Calculated properties

According to r²SCAN+rVV10, Tl₂Cu₂ThSe₄ (No. 12) has an average Bader volume per Tl atom of 30.4 Å³, an average Bader volume per Cu atom of 14.0 Å³, an average Bader volume per Th atom of 21.3 Å³ and an average Bader volume per Se atom of 29.5 Å³.

According to r²SCAN+rVV10, AgCu₃In₄Te₈ (No. 1) has a hole mass along an axis tilted 21° from [11−1] of 0.50 m_e, a hole mass along an axis tilted 27° from [1−10] of 0.52 m_e and a hole mass along an axis tilted 10° from [011] of 0.55 m_e.